First-principles data

Crystal & Case & Method & Remark & Desorption energy of the etching product [eV] \\
\hline
LiF(100) surface & reaction Li(acnac)* → Li vacancy + Li(acnac)(g) (acnac = 4-iminopent-2-en-2-olate) at a top Li atom (originally bonded to 5 F), surface unit cell of 1.18 nm² & ωB97M-V//r2SCAN+rVV10 & not checked against measurements & 2.39 \\
α-AlF$_{3}$(01$\bar{1}$2) with one extra AlF$_{3}$ formula unit & reaction Al(OH)3* → Al(OH)3(g) at the added Al atom (originally bonded to 5 F), surface unit cell of 1.92 nm² & HSE06-D3(BJ)//r2SCAN+rVV10 & not checked against measurements; a state is an ion pair, not a neutral adsorbed molecule & 4.40 \\
HfF$_{4}$($\bar{1}$11) surface & reaction Hf(C2H5)3* + F* → Hf vacancy + HfF(C2H5)3(g) at a top Hf atom (originally bonded to 6 F), surface unit cell of 1.78 nm² & r2SCAN+rVV10 & not checked against measurements & 2.42 \\
ScF$_{3}$(100) surface at its five-coordinated site & reaction Sc(OiPr)3* → Sc vacancy + Sc(OiPr)3(g) at a top Sc atom (originally bonded to 5 F), surface unit cell of 1.62 nm² & r2SCAN+rVV10 & not checked against measurements; a state may be metastable; includes a rearrangement of the surface; the vacancy's form may be peculiar to r2SCAN+rVV10 & 5.60 \\
bare beta-Ga$_{2}$O$_{3}$(010) & reaction GaCl3(en)* + 3 H* (on O) → Ga vacancy holding 3 H + GaCl3(en)(g) (en = ethylenediamine) at a top Ga atom (originally bonded to 3 O), surface unit cell of 1.37 nm² & HSE06-D3(BJ)//r2SCAN+rVV10 & not checked against measurements; a state may be metastable; the surface is metastable, as it has a lower form & 4.16 \\
LaF$_{3}$(0001) surface & reaction La(NH2)2* + F* → La vacancy + LaF(NH2)2(g) at a top La atom (originally bonded to 9 F), surface unit cell of 1.33 nm² & r2SCAN+rVV10 & not checked against measurements; a state may be metastable & 6.25 \\
fluorinated monoclinic ZrO2(-111), with 18.0 F per nm² & reaction Zr(SCH3)3* + F* → Zr vacancy + ZrF(SCH3)3(g) at a top Zr atom (originally bonded to 6 F; already out on the surface, 6.4 Å from its lattice site), in a rebuilt form of the surface, 1.33 nm² cell & HSE06-D3(BJ)//r2SCAN+rVV10 & not checked against measurements; a state may be metastable; includes a rearrangement of the surface; the surface has many rebuilt forms, and lower ones may exist; the surface is metastable, as it has a lower form & 3.87 \\
NiF$_{2}$(110) surface & reaction Ni(Me2amd)2* → Ni vacancy + Ni(Me2amd)2(g) (Me2amd = N,N'-dimethylacetamidinate) at a top Ni atom (originally bonded to 5 F), surface unit cell of 1.20 nm² & r2SCAN+rVV10 & not checked against measurements; crowded by its periodic images & 4.63 \\